[r2SCAN+D3(BJ)-ATM] monoclinic hafnium zirconium titanium nitride (HfZr2Ti3N6) (#8), S-on-N substitution (S_{N}) (next to 1 Hf, 3 Ti and 2 Zr), with 16.7% sulfur: electronic density of states near the Fermi level (within about 0.4 eV) = 0.398 states/eV per atom
[GGA-PBE] trigonal Hf4Nb2CN5 (#164): electronic density of states near the Fermi level (within about 0.4 eV) = 0.242 states/eV per atom
[vdW-DF2] alpha-elemental tin (#227): electronic density of states near the Fermi level (within about 0.4 eV) = 0.186 states/eV per atom
[r2SCAN+rVV10] rhombohedral PbSnSe2Te (#160), I-on-Te substitution (I_{Te}), sublattice concentration 1/7: electronic density of states near the Fermi level (within about 0.4 eV) = 0.419 states/eV per atom
[r²SCAN] tetragonal palladium thallium arsenide (Pd5TlAs) (#123): electronic density of states near the Fermi level (within about 0.4 eV) = 0.213 states/eV per atom
[GGA-PBE] tetragonal Co-Pt-Ni compound CoPt3Ni2 (#123): electronic density of states near the Fermi level (within about 0.4 eV) = 1.307 states/eV per atom, spin polarisation near the Fermi level = -41.61 %, largest on-site spin moment = 1.929 Bohr magnetons
[GGA-PBE] trigonal ordered Si0.5Ge0.375Sn0.125 (#156), neutral Si-site vacancy (V_{Si}) (next to 3 Ge and 1 Si), calculated in a cell of 32 atoms: electronic density of states near the Fermi level (within about 0.4 eV) = 0.162 states/eV per atom
[GGA-PBEsol] trigonal In2GaTe2Se (#156): electronic density of states near the Fermi level (within about 0.4 eV) = 0.387 states/eV per atom
[r2SCAN+rVV10] CrB-type nickel monoboride, Cu-on-Ni substitution (Cu_{Ni}), with 8.33% copper: electronic density of states near the Fermi level (within about 0.4 eV) = 0.300 states/eV per atom
[GGA-PBE] B2 TiRu (Pm-3m), Zr substituting for Ti, 1 in 16: electronic density of states near the Fermi level (within about 0.4 eV) = 0.304 states/eV per atom
[r²SCAN] trigonal Pt-Cu compound PtCu (#156), Co-on-Cu substitution (Co_{Cu}) (site 2 of 3), with 16.7% cobalt: electronic density of states near the Fermi level (within about 0.4 eV) = 0.642 states/eV per atom, spin polarisation near the Fermi level = -19.43 %, total spin magnetic moment of the cell = 2.28 Bohr magnetons, largest on-site spin moment = 2.112 Bohr magnetons
[GGA-PBE] elemental ruthenium: electronic density of states near the Fermi level (within about 0.4 eV) = 0.818 states/eV per atom
[PBE+D2] tetragonal Ag-Zr compound AgZr2 (#139): electronic density of states near the Fermi level (within about 0.4 eV) = 0.708 states/eV per atom
[r²SCAN] cubic magnesium copper gold fluoride (Mg2CuAuF6) (#225): electronic density of states near the Fermi level (within about 0.4 eV) = 1.109 states/eV per atom
[vdW-DF-C09] MnP-type nickel monosilicide: electronic density of states near the Fermi level (within about 0.4 eV) = 0.284 states/eV per atom
[RPBE] hexagonal ytterbium carbide (YbC6) (#194), neutral interstitial N atom (N_{i}), calculated in a cell of 56 atoms: electronic density of states near the Fermi level (within about 0.4 eV) = 0.191 states/eV per atom